As8 Mg1 Si4 Zn3 (P1) by PET-MAD-S 1.6 (machine-learned potential) → G$_{Hill}$ 40.42 GPa, E$_{VRH}$ 100.9 GPa, Γ-point frequency of the computational cell's topmost phonon branch 401.6 cm-1, MgSiAs$_2$–ZnSiAs$_2$ mixing energy (Pna21 endmembers as reference) 8.397 meV/atom, Poisson's ratio (Voigt–Reuss–Hill average) 0.248, polycrystalline P-wave velocity 5.244 km/s
Pd1 Sn2 (Fm-3m) by PET-OMAD-S (machine-learned potential) → G$_{Hill}$ 14.30 GPa, E$_{VRH}$ 40.67 GPa, second-order elastic constant C$_{11}$ 115.8 GPa, second-order elastic constant C$_{12}$ 73.12 GPa, second-order elastic constant C$_{44}$ 10.89 GPa, Poisson's ratio (Voigt–Reuss–Hill average) 0.422
HfZr7Si4 (Amm2) by PET-MAD-S 1.6 (machine-learned potential) → G$_{Hill}$ 77.09 GPa, E$_{VRH}$ 187.9 GPa, Γ-point frequency of the computational cell's topmost phonon branch 318.0 cm-1, Hf$_2$Si–Zr$_2$Si mixing energy (I4/mcm endmembers as reference) 0.962 meV/atom, Poisson's ratio (Voigt–Reuss–Hill average) 0.219, polycrystalline P-wave velocity 5.690 km/s
Ti4CuGa (I422) by PET-OMat-S (machine-learned potential) → G$_{Hill}$ 27.63 GPa, E$_{VRH}$ 76.32 GPa, second-order elastic constant C$_{11}$ 141.7 GPa, second-order elastic constant C$_{12}$ 72.31 GPa, second-order elastic constant C$_{13}$ 100.2 GPa, second-order elastic constant C$_{33}$ 143.0 GPa
Pt1 S1 Sn1 (Pca2$_1$) by DFT (PBEsol) → G$_{Hill}$ 66.92 GPa, E$_{VRH}$ 172.0 GPa, Γ-point frequency of the computational cell's topmost phonon branch 328.7 cm-1, Poisson's ratio (Voigt–Reuss–Hill average) 0.285, polycrystalline P-wave velocity 4.704 km/s, aggregate shear-wave velocity V$_S$ 2.579 km/s
Ru1 Ti1 V2 (F-43m) by PET-MAD-S 1.6 (machine-learned potential) → G$_{Hill}$ 50.11 GPa, E$_{VRH}$ 136.6 GPa, second-order elastic constant C$_{11}$ 290.3 GPa, second-order elastic constant C$_{12}$ 103.3 GPa, second-order elastic constant C$_{44}$ 32.12 GPa, Poisson's ratio (Voigt–Reuss–Hill average) 0.363
Pb1 Se4 Sr3 (P4/mmm) by SevenNet-0 (machine-learned potential) → G$_{Hill}$ 20.57 GPa, E$_{VRH}$ 52.90 GPa, second-order elastic constant C$_{11}$ 67.58 GPa, second-order elastic constant C$_{12}$ 36.73 GPa, second-order elastic constant C$_{13}$ 18.79 GPa, second-order elastic constant C$_{33}$ 86.11 GPa
Mg2CdHg4Se7 (R3m) by DFT (PBEsol) → G$_{Hill}$ 14.33 GPa, E$_{VRH}$ 39.24 GPa, second-order elastic constant C$_{11}$ 75.38 GPa, second-order elastic constant C$_{12}$ 41.42 GPa, second-order elastic constant C$_{13}$ 35.08 GPa, second-order elastic constant C$_{33}$ 75.47 GPa
Au1 Ni2 Sn1 (Fm-3m) by PET-OMAD-S (machine-learned potential) → G$_{Hill}$ 30.74 GPa, E$_{VRH}$ 86.77 GPa, second-order elastic constant C$_{11}$ 171.8 GPa, second-order elastic constant C$_{12}$ 158.8 GPa, second-order elastic constant C$_{44}$ 74.12 GPa, Poisson's ratio (Voigt–Reuss–Hill average) 0.411
Al1 In1 N4 Sc2 (P2/m) by DFT (PBEsol) → G$_{Hill}$ 129.6 GPa, E$_{VRH}$ 323.2 GPa, Poisson's ratio (Voigt–Reuss–Hill average) 0.246, polycrystalline P-wave velocity 8.378 km/s, aggregate shear-wave velocity V$_S$ 4.860 km/s
K4 O6 S1 Se1 (P3m1) by SevenNet-0 (machine-learned potential) → G$_{Hill}$ 5.21 GPa, E$_{VRH}$ 14.61 GPa, Γ-point frequency of the computational cell's topmost phonon branch 895.0 cm-1, Poisson's ratio (Voigt–Reuss–Hill average) 0.401, polycrystalline P-wave velocity 3.509 km/s, aggregate shear-wave velocity V$_S$ 1.424 km/s
YSeF (P4/nmm) by SevenNet-l3i5 (machine-learned potential) → G$_{Hill}$ 40.96 GPa, E$_{VRH}$ 107.6 GPa, second-order elastic constant C$_{11}$ 148.3 GPa, second-order elastic constant C$_{12}$ 86.17 GPa, second-order elastic constant C$_{13}$ 68.79 GPa, second-order elastic constant C$_{33}$ 127.1 GPa
Fe3 Ge2 Pb1 (P-6m2) by MACE-MPA-0 (machine-learned potential) → G$_{Hill}$ 42.10 GPa, E$_{VRH}$ 109.9 GPa, second-order elastic constant C$_{11}$ 196.7 GPa, second-order elastic constant C$_{12}$ 95.07 GPa, second-order elastic constant C$_{13}$ 40.47 GPa, second-order elastic constant C$_{33}$ 134.0 GPa
Au1 Ga1 N2 Zr4 (P-6m2) by MACE-MPA-0 (machine-learned potential) → G$_{Hill}$ 63.47 GPa, E$_{VRH}$ 167.2 GPa, second-order elastic constant C$_{11}$ 239.4 GPa, second-order elastic constant C$_{12}$ 104.2 GPa, second-order elastic constant C$_{13}$ 116.5 GPa, second-order elastic constant C$_{33}$ 221.0 GPa
IrPtCu2 (P4mm) by PET-OMat-S (machine-learned potential) → G$_{Hill}$ 85.69 GPa, E$_{VRH}$ 225.2 GPa, second-order elastic constant C$_{11}$ 345.8 GPa, second-order elastic constant C$_{12}$ 130.5 GPa, second-order elastic constant C$_{13}$ 167.6 GPa, second-order elastic constant C$_{33}$ 223.7 GPa
Al1 O4 Sr2 (I4/mmm) by DFT (PBEsol) → G$_{Hill}$ 60.62 GPa, E$_{VRH}$ 156.1 GPa, second-order elastic constant C$_{11}$ 204.8 GPa, second-order elastic constant C$_{12}$ 60.59 GPa, second-order elastic constant C$_{13}$ 90.28 GPa, second-order elastic constant C$_{33}$ 216.2 GPa
Cu2 Se3 Zr1 (C2/m) by PET-OMAD-S+D3(BJ) (machine-learned potential) → G$_{Hill}$ 28.19 GPa, E$_{VRH}$ 73.47 GPa, Γ-point frequency of the computational cell's topmost phonon branch 280.2 cm-1, Poisson's ratio (Voigt–Reuss–Hill average) 0.303, polycrystalline P-wave velocity 3.891 km/s, aggregate shear-wave velocity V$_S$ 2.069 km/s
Al1 In4 P2 Sb3 (R3m) by PET-OMAD-S (machine-learned potential) → G$_{Hill}$ 22.73 GPa, E$_{VRH}$ 59.22 GPa, second-order elastic constant C$_{11}$ 83.03 GPa, second-order elastic constant C$_{12}$ 32.86 GPa, second-order elastic constant C$_{13}$ 31.17 GPa, second-order elastic constant C$_{33}$ 94.62 GPa
Ge1 Te3 (P4/mmm) by SevenNet-0 (machine-learned potential) → G$_{Hill}$ 15.32 GPa, E$_{VRH}$ 41.47 GPa, second-order elastic constant C$_{11}$ 71.84 GPa, second-order elastic constant C$_{12}$ 61.76 GPa, second-order elastic constant C$_{13}$ 9.63 GPa, second-order elastic constant C$_{33}$ 118.2 GPa
Mn4 S1 Se1 Te3 Zn1 (Cm) by MACE-MPA-0 (machine-learned potential) (remark: not the ground state) → G$_{Hill}$ 15.59 GPa, E$_{VRH}$ 41.61 GPa, Poisson's ratio (Voigt–Reuss–Hill average) 0.335, polycrystalline P-wave velocity 3.731 km/s, aggregate shear-wave velocity V$_S$ 1.859 km/s, Debye temperature from elastic constants 202.9 K
Br4 F4 Pb1 Sn3 (Cm) by rVV10 → G$_{Hill}$ 8.50 GPa, E$_{VRH}$ 22.56 GPa, Γ-point frequency of the computational cell's topmost phonon branch 323.1 cm-1, SnFBr–PbFBr mixing energy (P21/m endmembers as reference) -1.600 meV/atom, Poisson's ratio (Voigt–Reuss–Hill average) 0.327, polycrystalline P-wave velocity 2.561 km/s
As1 Br6 K2 Tl1 (R3) by SevenNet-l3i5 (machine-learned potential) → G$_{Hill}$ 4.70 GPa, E$_{VRH}$ 12.23 GPa, second-order elastic constant C$_{11}$ 18.44 GPa, second-order elastic constant C$_{12}$ 9.41 GPa, second-order elastic constant C$_{13}$ 6.67 GPa, second-order elastic constant C$_{33}$ 12.88 GPa
Cl4 O1 Rb1 V1 (C2) by DFT (PBEsol) → G$_{Hill}$ 4.69 GPa, E$_{VRH}$ 11.92 GPa, Γ-point frequency of the computational cell's topmost phonon branch 1033 cm-1, Poisson's ratio (Voigt–Reuss–Hill average) 0.272, polycrystalline P-wave velocity 2.319 km/s, aggregate shear-wave velocity V$_S$ 1.298 km/s
Cu3Sn2Pb (R32) by PET-OMat-S (machine-learned potential) → G$_{Hill}$ 27.54 GPa, E$_{VRH}$ 72.50 GPa, second-order elastic constant C$_{11}$ 99.95 GPa, second-order elastic constant C$_{12}$ 51.99 GPa, second-order elastic constant C$_{13}$ 48.84 GPa, second-order elastic constant C$_{33}$ 92.64 GPa